Compound	Space group	System	Theory	Mean electron effective mass [electron masses]
Cs6OCl4	R-3c	-1% [0001] uniaxial strain	PBEsol	0.39